Calculated properties

orthorhombic Sn3Pd5Ca in No. 63 / DFT (r2SCAN) / average Ca Bader charge: 1.45 e / average Pd Bader charge: -0.53 e / average Sn Bader charge: 0.40 e
monoclinic Zr3HfMg2N6 in No. 12 / DFT (r2SCAN) / average Mg Bader charge: 1.73 e / average Hf Bader charge: 2.26 e / average Zr Bader charge: 2.13 e / average N Bader charge: -2.02 e
orthorhombic BiAgSF2 in No. 63 / DFT (r2SCAN) / average Ag Bader charge: 0.41 e / average Bi Bader charge: 1.94 e / average S Bader charge: -0.77 e / average F Bader charge: -0.79 e
Sr2Au5Zn2 in P4/mmm / DFT (r2SCAN) / average Sr Bader charge: 1.45 e / average Au Bader charge: -0.67 e / average Zn Bader charge: 0.24 e
hexagonal molybdenum monoarsenide in No. 187 / DFT (r2SCAN) / average Mo Bader charge: 0.67 e / average As Bader charge: -0.67 e
monoclinic C10H18CaCl2F2N2O4 in No. 4 / r2SCAN+rVV10 / average Ca Bader charge: 1.66 e / average C Bader charge: 0.50 e / average O Bader charge: -1.28 e / average N Bader charge: -1.31 e / average H Bader charge: 0.22 e / average Cl Bader charge: -0.78 e
monoclinic ZnPd2Y8 in No. 12 / DFT (r2SCAN) / average Y Bader charge: 1.06 e / average Pd Bader charge: -2.94 e / average Zn Bader charge: -2.63 e
rhombohedral Ti3Sc5N8 in No. 166 / DFT (r2SCAN) / average Sc Bader charge: 1.81 e / average Ti Bader charge: 1.93 e / average N Bader charge: -1.85 e
monoclinic Na3Fr2H5 in No. 12 / DFT (r2SCAN) / average Fr Bader charge: 0.75 e / average Na Bader charge: 0.82 e / average H Bader charge: -0.79 e
trigonal Al2AgPd2Sc in No. 164 / DFT (r2SCAN) / average Sc Bader charge: 1.63 e / average Pd Bader charge: -1.95 e / average Ag Bader charge: -0.61 e / average Al Bader charge: 1.44 e
monoclinic Mg2Ra3Sb4 in No. 12 / r2SCAN+rVV10 / average Ra Bader charge: 1.34 e / average Mg Bader charge: 1.51 e / average Sb Bader charge: -1.76 e
AuCr2HS4 in P-6m2 / DFT (r2SCAN) / average Au Bader charge: 0.18 e / average Cr Bader charge: 1.42 e / average H Bader charge: 0.25 e / average S Bader charge: -0.82 e